DFT results

When a (10-11)-oriented corundum-type V2O3 surface (film thickness 7.9 Å) is calculated with BEEF-vdW, the density of states within about 0.2 eV of the Fermi level is 0.460 states/eV per atom, the spin polarisation near the Fermi level is 52.91 % and the largest spin moment on one atom is 2.010 μB.